DFT results

TiN2O6F2 [P-3, no. 147] | rVV10 | formation energy -0.89 eV per atom
WAl [Pmma, no. 51], at the lattice parameters of WIr | PBEsol | density of states within about 0.2 eV of the Fermi energy 0.509 states/eV per atom | mean Fermi speed 5.814 10⁵ m/s | direction-averaged Drude plasma frequency 6.299 eV | directionally averaged resistivity–mean free path product 8.434 10⁻¹⁶ Ω m²
titanium(II) selenide [P-6m2, no. 187] | GFN1-xTB (tight binding) | density of states within about 0.2 eV of the Fermi energy 3.614 states/eV per atom | mean Fermi speed 0.493 10⁵ m/s
ordered PtSe1.5Te0.5 [P3m1, no. 156], -1% axial strain in the [1-100] direction | HSE06+D3(BJ) | calculated band gap 0.00 eV